Computed values

Q: What does r2SCAN+rVV10 shifted to the HSE06 gap give for C19H13BrO (P-1)?
A: The n∞ is 1.95, the electronic dielectric constant is 3.82, the refractive index at a wavelength of 589 nm is 2.08, the double refraction at long wavelengths is 0.669, the birefringence (λ = 589 nm) is 0.868 and the Abbe number Vd is 7.8.

Q: What does HSE06 give for C14H18Cl3NO2S (P21)?
A: The calculated min. direct gap is 4.83 eV and the calculated band gap including spin-orbit coupling is 4.83 eV.

Task: estimate the r2SCAN+rVV10 result for C13H18N8 (P-1).
Answer: energy offset between the first and second valence bands 0.01 eV

Q: What does HSE06 give for F8In2SrTi (P2/m)?
A: The calculated Eg is 1.98 eV.

Task: estimate the r2SCAN result for AgO6ScSe2 (Pnma).
Answer: effective electron mass in the b direction 1.3 mₑ, electron m* (∥ c) 2.4 mₑ and electron effective mass along a 9.7 mₑ

Q: What does r2SCAN+rVV10 give for C6H6CdINO3 (P-1)?
A: The number of 2p electrons per carbon atom in filled states is 2.6, the band center ε_2p − E_VBM of occupied C states is -5.00 eV, the number of 2p electrons per oxygen atom in filled states is 4.9, the band center ε_2p − E_VBM of occupied O states is -3.37 eV, the number of 5p electrons per iodine atom in filled states is 5.6 and the band center ε_5p − E_VBM of occupied I states is -0.74 eV.

Task: estimate the r2SCAN result for CmCl3 (P63/m).
Answer: K/μ 1.96, longitudinal acoustic velocity 3.38 km/s, shear sound velocity 1.86 km/s, average speed of sound 2.08 km/s, characteristic Debye temperature Θ 211 K and amorphous limit of the lattice thermal conductivity 0.46 W m⁻¹ K⁻¹

Task: estimate the r2SCAN+rVV10 result for ClH2Sc (R-3m).
Answer: hole effective mass mh* in the (001) plane 0.050 mₑ and hole effective mass along c 26 mₑ

Task: estimate the r2SCAN+rVV10 result for MoSe4Te2W2 (P3m1).
Answer: energy above the convex hull 66 meV/atom, atomization energy per atom 4.74 eV/atom, D_calc 8.34 g/cm3 and formation energy per atom including spin-orbit coupling -0.427 eV/atom

Q: What does r2SCAN+rVV10 give for PSe (C2/m)?
A: The average Bader volume per P atom is 20.5 Å³ and the average Bader volume per Se atom is 29.6 Å³.

Q: What does r2SCAN+rVV10 give for C12H20ClN5 (P-1)?
A: The average Bader volume per C atom is 7.6 Å³, the average Bader volume per H atom is 6.6 Å³, the average Bader volume per N atom is 13.5 Å³ and the average Bader volume per Cl atom is 27.5 Å³.

Task: estimate the r2SCAN result for YPtGa4 (P-1).
Answer: N(EF) 0.26 per eV per atom

Task: estimate the r2SCAN result for La3NiPd3 (Imm2).
Answer: reflectance (λ = 450 nm) 49 %, reflectance (λ = 550 nm) 51 %, reflectance (λ = 633 nm) 55 % and reflectance (λ = 650 nm) 55 %

Task: estimate the r2SCAN result for Au2Ca3Zn4 (C2/m).
Answer: imaginary part of the interband dielectric function at 3 eV 5.0 and imaginary part of the interband dielectric function at 5 eV 5.9

Q: What does r2SCAN give for PaFeSi (Cmcm)?
A: The D(EF) with spin-orbit interaction is 0.68 per eV per atom.

Task: estimate the r2SCAN result for Ba2Ga3Ir (P63/mmc).
Answer: first-neighbor distance r(Ga–Ga) 2.62 angstrom, NN Ir–Ga separation 2.64 angstrom and NN Ba–Ga separation 3.28 angstrom